Crystal, Space group, System, Functional, Density of states N(E) averaged over approximately EF ± 0.2 eV [states/eV per atom], Electron spin polarization in an energy window around EF [%], Largest local spin magnetic moment μ_spin [Bohr magnetons]
KRhF6, "R-3, No. 148", at p = 10 GPa, DFT (PBEsol), 0.680, -99.57, 0.989